First-principles data

Task: estimate the SevenNet-l3i5 (machine-learned potential) result for tetragonal Pt₂Ni₅ (space group I4/mmm, tetragonal).
Answer: formation energy from the elements 0.02 eV atom⁻¹

Q: What does PBEsol give for monoclinic Fe₄RuCo₄Ni (space group Pm, monoclinic) (remark: doubtful: the cell and its end members may not have kept one structure)?
A: The mixing enthalpy with respect to P4/m Fe₅Co₄Ni and P4/m Ru₅Co₄Ni is 27.55 meV per atom.

Q: What does r2SCAN+SOC give for a (100) slab of tetragonal BaPt₂Al₂ (space group P4/nmm, tetragonal) (6.6 Å slab)?
A: The workfunction is 3.37 eV.

Task: estimate the BEEF-vdW result for Sn2Si4CGe5 (space group R3).
Answer: near-Fermi-level density of states (DOS, window half-width ≈ 0.4 eV) 0.127 states/eV per atom